{"formula": "Hf2PtSi2(100)", "sg": "P4/mbm", "case": "12.6 Å slab", "xc": "r2SCAN+SOC", "electronic DOS in a window of about ±0.2 eV centered on the Fermi energy [states/eV per atom]": 0.380}
{"formula": "Sn3Ge3Si", "sg": "Cm", "case": "N substitutional on Ge (NGe) (site 3 of 6), doped with 8.33% nitrogen", "xc": "GGA-PBEsol", "electronic DOS in a window of about ±0.4 eV centered on the Fermi energy [states/eV per atom]": 0.169}
{"formula": "C2SiGe5", "sg": "Pm", "xc": "GFN1-xTB (tight binding)", "electronic DOS in a window of about ±0.4 eV centered on the Fermi energy [states/eV per atom]": 0.065, "mixing enthalpy with respect to Pmmn CSi3 and Pmmn CGe3 [meV/atom]": -10.39}
{"formula": "LaAg3Zn2(10-10)", "sg": "P63/mmc", "case": "11.8 Å slab", "xc": "r²SCAN", "electronic DOS in a window of about ±0.2 eV centered on the Fermi energy [states/eV per atom]": 0.464}
{"formula": "PtPdIn(010)", "sg": "C2/m", "case": "4.1 Å slab", "xc": "BLYP", "remark": "doubtful: it includes the strain energy of another functional's geometry", "surface energy σ [J/m2]": 0.8}
{"formula": "Li2TiTeO6", "sg": "R3", "case": "Cd substitutional on Li (CdLi) (3-fold site), sublattice concentration 1/8", "xc": "r²SCAN", "lattice constant a [Å]": 5.133, "c-axis length [Å]": 13.46, "mean dopant-site bond length (CN = 3) [Å]": 2.129, "lattice volume change on a per-atom basis [%]": 3.923}
{"formula": "BeCN2(100)", "sg": "I-4m2", "case": "11.8 Å slab", "xc": "r2SCAN+rVV10", "VBM depth below vacuum [eV]": 6.3}
{"formula": "CoNiCu3Al5", "sg": "P4mm", "xc": "HSE", "remark": "doubtful: it includes the strain energy of another functional's geometry", "ΔHf [eV per atom]": -0.4}
{"formula": "Ca3Pd7Ag2", "sg": "C2/m", "case": "neutral missing Ca atom (VCa) (16-fold site), supercell of 36 atoms", "xc": "HSE", "electronic DOS in a window of about ±0.4 eV centered on the Fermi energy [states/eV per atom]": 0.314}
{"formula": "ordered LiGaSe0.5S1.5", "sg": "C2", "xc": "GGA-PBEsol", "Poisson's ratio (Hill)": 0.312, "longitudinal sound velocity vl (polycrystalline) [km s⁻¹]": 4.669, "speed of sound (shear waves, polycrystal) [km s⁻¹]": 2.439, "θD from elastic constants [K]": 295.2}
{"formula": "Ag3BrI2(010)", "sg": "Imm2", "case": "13.5 Å slab", "xc": "GGA-PBEsol", "calculated min. direct gap [eV]": 1.550}
{"formula": "ilmenite-type ZnSnO3", "sg": "R-3", "case": "W substitutional on Zn (WZn), sublattice concentration 1/8", "xc": "HSE", "remark": "doubtful: the result may have an error that comes from the set-up or the analysis", "maximum spin magnetic moment on a single atom [μ_B]": 1.118}
{"formula": "Ag2Cu7", "sg": "I4/mmm", "xc": "MACE-MPA-0 (machine-learned potential)", "average volume per atom [Å³/atom]": 13}
{"formula": "Hf3Se(110)", "sg": "I-4", "case": "15.3 Å slab", "xc": "GGA-PBEsol", "average nearest-neighbor distance ⟨dNN⟩ [Å]": 2.707, "separation of the film's two opposite outermost atomic planes [Å]": 13.43, "minimum distance between any two atoms [Å]": 2.649}
{"formula": "MgIrCoAl(110)", "sg": "F-43m", "case": "4.2 Å slab", "xc": "GGA-PBEsol", "average nearest-neighbor distance ⟨dNN⟩ [Å]": 2.526, "separation of the film's two opposite outermost atomic planes [Å]": 3.244, "minimum distance between any two atoms [Å]": 2.498}
{"formula": "MgSc4Al5", "sg": "P4/mmm", "xc": "GGA-PBEsol", "elastic modulus C33 [GPa]": 79.06, "elastic modulus C44 [GPa]": 83.46, "Poisson's ratio (Hill)": 0.262, "longitudinal sound velocity vl (polycrystalline) [km s⁻¹]": 6.588, "speed of sound (shear waves, polycrystal) [km s⁻¹]": 3.741, "θD from elastic constants [K]": 465.7}
{"formula": "Rb2AgCl7(010)", "sg": "C2/m", "case": "10.3 Å slab", "xc": "r²SCAN", "calculated band-gap energy [eV]": 0.8}
{"formula": "Y5NiSe4", "sg": "I4/m", "case": "Br substitutional on Se (BrSe), sublattice concentration 1/12", "xc": "r²SCAN", "substitutional energy [eV]": 1.2}
{"formula": "AsS2", "sg": "P21", "case": "Al substitutional on S (AlS) (site 4 of 8), sublattice concentration 1/16", "xc": "HSE", "calculated largest gap near EF [eV]": 0.895, "calculated HOMO-LUMO energy gap ΔEHL [eV]": 0.000}
{"formula": "CsRbCdPb", "sg": "Ama2", "xc": "r²SCAN", "average volume per atom [Å³/atom]": 46}
{"formula": "Tb2PtAl6Si4", "sg": "R-3m", "case": "Au substituting for Pt, 1 in 4", "xc": "GGA-PBEsol", "electronic DOS in a window of about ±0.4 eV centered on the Fermi energy [states/eV per atom]": 1.132, "near-EF spin polarization [%]": -76.97, "total spin magnetic moment of the cell [μ_B]": 46.38, "maximum spin magnetic moment on a single atom [μ_B]": 5.806}
{"formula": "CuGa4", "sg": "P3121", "xc": "r²SCAN", "electronic DOS in a window of about ±0.4 eV centered on the Fermi energy [states/eV per atom]": 0.326}
{"formula": "Y8CoAg2", "sg": "C2/m", "xc": "GGA-PBEsol", "reflectance (589 nm) [%]": 53.80, "optical constant n at 589 nm": 2.764, "optical extinction coefficient at a wavelength of 589 nm": 3.125, "optical constant n at 193 nm": 1.042, "optical extinction coefficient at a wavelength of 193 nm": 1.574}
{"formula": "Sc5SbTe5", "sg": "P-1", "case": "neutral missing Sc atom (VSc) (site 3 of 3), 33-atom cell, chemical potentials of the pure elements", "xc": "GGA-PBEsol", "energy of formation [eV]": 1.8}